DFT results

Within MACE-MPA-0 (machine-learned potential), BaCaHf2O6 [Imm2, #44] is found to have a cell volume per atom of 14.0 Å³ per atom.